Simulation summary

Task: estimate the DFT-HSE06 result for WFe5 (P-62m) (on the lattice of WNi5).
Answer: net spin moment 2.11 Bohr magnetons per atom

Q: What does r²SCAN+D3(BJ) give for V₃S₅Se (P3m1)?
A: The net spin moment is 0.32 Bohr magnetons per atom.

Task: estimate the DFT-PBEsol result for MnInAl (Pmmm).
Answer: net spin moment 0.00 Bohr magnetons per atom

Q: What does DFT-PBEsol give for Mn2RuC6P6 (P-31m) (remark: not the ground state)?
A: The net spin moment is 0.66 Bohr magnetons per atom.